Simulation summary

r²SCAN predicts that F on O's site next to F on O's site in ZrSiO4 (I41/amd) has a pair binding energy for F_O[+1] + F_O[+1] ⇌ (F_O–F_O)[+2] (positive = bound) of -0.25 eV.
HSE predicts that the N-N pair (N_O–N_O) in rhombohedral perovskite lanthanum aluminate (remark: the host may rearrange around N_O(+2)) has a pair binding energy for N_O[+2] + N_O[+2] ⇌ (N_O–N_O)[+4] (positive = bound) of 3.39 eV and a pair binding energy for N_O[0] + N_O[+2] ⇌ (N_O–N_O)[+2] (positive = bound) of 3.19 eV.
HSE gives the Ga-Ga pair (Ga_Zr–Ga_Zr) in baddeleyite (zirconia) (remark: some electrons of Ga_Zr(-3) may be the host's own) a pair binding energy for n-type limit, EF = Ec (positive = bound) of -0.12 eV.
HSE gives interstitial F next to interstitial H in diamond cubic Si (Fd-3m) a pair binding energy for p-type limit, EF = Ev (positive = bound) of 0.22 eV, a pair binding energy for EF = Ev + Eg/2 (positive = bound) of 1.37 eV, a pair binding energy for n-type limit, EF = Ec (positive = bound) of 1.14 eV and a pair binding energy for neutral pair from neutral constituents (positive = bound) of 2.31 eV.
HSE predicts that the Sn-vacancy pair (Sn_Ga–v_O) in β-gallium oxide has a pair binding energy for Sn_Ga[+1] + v_O[0] ⇌ (Sn_Ga–v_O)[+1] (positive = bound) of 0.47 eV.
HSE gives the As-As pair (As_C–As_C) in carbon (Fd-3m) (remark: As_C–As_C(-2) is lower with its parts further apart) a pair binding energy for As_C[0] + As_C[0] + 2 e⁻ ⇌ (As_C–As_C)[−2] (positive = bound) of 1.16 eV.
r²SCAN gives Cl on O's site next to Hf on Al's site in α-Al2O3 (R-3c) a pair binding energy for Cl_O[+1] + Hf_Al[+1] ⇌ (Cl_O–Hf_Al)[+2] (positive = bound) of -0.44 eV and a pair binding energy for Cl_O[+1] + Hf_Al[0] ⇌ (Cl_O–Hf_Al)[+1] (positive = bound) of 0.26 eV.
HSE gives the P-H pair (P_S–Hᵢ) in 2H-molybdenum disulfide (P6₃/mmc) a pair binding energy for P_S[−1] + Hᵢ[+1] ⇌ (P_S–Hᵢ)[0] (positive = bound) of 1.74 eV.
HSE predicts that Al on Ge's site next to Al on Ge's site in diamond-cubic Ge (Fd-3m) has a pair binding energy for Al_Ge[−1] + Al_Ge[−1] + 2 h⁺ ⇌ (Al_Ge–Al_Ge)[0] (positive = bound) of -0.49 eV.
HSE predicts that the Al-C pair (Al_Si–C_O) in α-quartz silica (P3₂21) (remark: Al_Si–C_O(+3) may not be converged) has a pair binding energy for Al_Si[+1] + C_O[+2] ⇌ (Al_Si–C_O)[+3] (positive = bound) of 5.57 eV.
HSE gives P on Ge's site next to Y on Ge's site in alpha-quartz GeO2 (P3121) (remark: Y_Ge can rearrange into a lower defect) a pair binding energy for P_Ge[+1] + Y_Ge[0] ⇌ (P_Ge–Y_Ge)[+1] (positive = bound) of 0.86 eV and a pair binding energy for P_Ge[+1] + Y_Ge[−1] ⇌ (P_Ge–Y_Ge)[0] (positive = bound) of 1.35 eV.
HSE gives the C-O pair (C_N–O_N) in sinoite (disilicon dinitride oxide) a pair binding energy for p-type limit, EF = Ev (positive = bound) of 0.00 eV.